DFT results

HSE06 predicts that N substituting for C (next to 2 Ta and 4 Ti) in Ti5Ta3C4 [Cm] (1 in 8) (remark: doubtful: it includes the strain energy of another functional's geometry) has a substitution energy of -1.29 eV. r2SCAN gives Ga substituting for Hg (next to 3 S and 1 Te) in Cd2Hg2S3Te [Pm] (1 in 8) (remark: doubtful) a substitution energy of -0.32 eV. SevenNet-l3i5 (machine-learned potential) predicts that indium at the zinc position (In_Zn) (site 2 of 2) in Sr4Pd5Zn3 [P-6m2, no. 187] (site fraction 1/9) has a substitution energy of -0.19 eV. PET-MAD-S 1.6 (machine-learned potential) gives carbon at the boron position (C_B) in Y2Ru2BSi2 [C2/m, no. 12] (site fraction 1/4) a substitution energy of 0.12 eV. vdW-DF-cx predicts that Si substituting for B (site 2 of 2) in GaBP2 [P3m1] (1 in 8) (remark: doubtful: it includes the strain energy of another functional's geometry) has a substitution energy of 0.36 eV. PBEsol gives lead at the germanium position (Pb_Ge) in alpha-PbO2-type GeO2 (site fraction 1/8) a substitution energy of 3.50 eV. LDA predicts that mercury at the boron position (Hg_B) in Mg3BN3 [P4/mmm, no. 123] (site fraction 1/8) (remark: doubtful: it includes the strain energy of another functional's geometry) has a substitution energy of 4.10 eV. PET-OMat-S+D3(BJ) (machine-learned potential) gives chlorine at the selenium position (Cl_Se) (site 2 of 3) in Hf2Se3Te [Pm, no. 6] (site fraction 1/12) a substitution energy of -0.82 eV. HSE06 gives antimony at the tellurium position (Sb_Te) in Cu2CdSiS2Te2 [C2, no. 5] (site fraction 1/8) (remark: doubtful: it includes the strain energy of another functional's geometry) a substitution energy of 1.51 eV. PET-MAD-S 1.6 (machine-learned potential) gives Au substituting for Ag (site 1 of 4) in Ag4Cu3Al [R3m] (1 in 16) a substitution energy of -0.28 eV. MACE-MPA-0 (machine-learned potential) predicts that bismuth at the molybdenum position (Bi_Mo) (site 2 of 2) in TaMo3Se8 [Imm2, no. 44] (site fraction 1/6) (remark: doubtful: it includes the strain energy of another functional's geometry) has a substitution energy of 4.27 eV. r2SCAN gives Bi substituting for Ge (6-fold site) in Sn2Ge3STe4 [Cm] (1 in 9) a substitution energy of 0.29 eV. r2SCAN+D3(BJ)-ATM+SOC gives Cd substituting for Ga (next to 1 Ga and 3 S) in InGa3Se3S [R3m] (1 in 12) (remark: doubtful: it includes the strain energy of another functional's geometry) a substitution energy of 0.88 eV. r2SCAN+rVV10 predicts that Fe substituting for Pd in Ta2PdS6 [C2/m] (1 in 5) has a substitution energy of 0.47 eV. HSE06 predicts that silicon at the gallium position (Si_Ga) (7-fold site) in Ba4Ga2O [P21/m, no. 11] (site fraction 1/8) (remark: doubtful: it includes the strain energy of another functional's geometry) has a substitution energy of 0.09 eV. PBEsol predicts that iron at the gold position (Fe_Au) (4-fold site) in Ni3Au3Te8 [R-3m, no. 166] (site fraction 1/6) has a substitution energy of 0.45 eV. MS-B86bl gives cadmium at the aluminum position (Cd_Al) (13-fold site) in Co3CuAl4 [P4/mmm, no. 123] (site fraction 1/16) (remark: doubtful: it includes the strain energy of another functional's geometry) a substitution energy of 1.67 eV. r2SCAN+D4 gives phosphorus at the selenium position (P_Se) in MgAl2Se4 [P-42m, no. 111] (site fraction 1/16) (remark: doubtful: it includes the strain energy of another functional's geometry) a substitution energy of 2.07 eV. rev-vdW-DF2 gives Ge substituting for B in Sr3B2O6 [R-3c] (1 in 8) (remark: doubtful: it includes the strain energy of another functional's geometry) a substitution energy of 4.32 eV. PBEsol predicts that gallium at the boron position (Ga_B) in LaRu2In2B [P4/mmm, no. 123] (site fraction 1/4) has a substitution energy of 0.09 eV. vdW-DF-cx predicts that Cr substituting for Si in Ba3SiO5 [I4/mcm] (1 in 4) (remark: doubtful: it includes the strain energy of another functional's geometry) has a substitution energy of 3.24 eV. r2SCAN predicts that tellurium at the selenium position (Te_Se) in AgCu8Se6 [R-3, no. 148] (site fraction 1/12) (remark: doubtful: the cells may differ in a second way, such as a distortion that only some of them made, so their differences needn't come from the stated change) has a substitution energy of 0.11 eV. r2SCAN+rVV10 gives iodine at the sulfur position (I_S) (4-fold site) in BaCo2S3 [Cmcm, no. 63] (site fraction 1/12) (remark: doubtful: it includes the strain energy of another functional's geometry) a substitution energy of 1.53 eV. r2SCAN+rVV10 gives Sb substituting for Se (site 3 of 3) in ZrSn2Se6 [P-3m1] (1 in 24) (remark: doubtful: it includes the strain energy of another functional's geometry) a substitution energy of 1.75 eV. MACE-MPA-0 (machine-learned potential) predicts that indium at the zinc position (In_Zn) in Sr2ZnNSb [P21/m, no. 11] (site fraction 1/8) has a substitution energy of 0.86 eV. PBEsol gives Ru substituting for Ir in TiTaIr2Co4 [P4mm] (1 in 8) a substitution energy of 0.67 eV. PBEsol predicts that nitrogen at the carbon position (N_C) (next to 1 Si and 3 Ti) in WTiSi3C5 [P3m1, no. 156] (site fraction 1/20) (remark: doubtful: the cells may differ in a second way, such as a distortion that only some of them made, so their differences needn't come from the stated change) has a substitution energy of -2.84 eV. r2SCAN predicts that bismuth at the tin position (Bi_Sn) in Au7AgIn2Sn2 [C2/m, no. 12] (site fraction 1/4) (remark: doubtful) has a substitution energy of 0.19 eV. r2SCAN predicts that iron at the nickel position (Fe_Ni) (13-fold site) in Ni8N [Fm-3m, no. 225] (site fraction 1/32) has a substitution energy of -0.41 eV. r2SCAN gives Si substituting for Ga (site 3 of 3) in InGaP2 [P-4m2] (1 in 8) a substitution energy of 1.50 eV. PBEsol predicts that Mg substituting for Mn (next to 6 Co and 2 Mn) in Mn4Co3 [R-3] (1 in 16) (remark: doubtful) has a substitution energy of 0.28 eV. MS0 predicts that K substituting for La (9-fold site) in La8As5P [I-4] (1 in 16) (remark: doubtful: it includes the strain energy of another functional's geometry) has a substitution energy of 1.31 eV.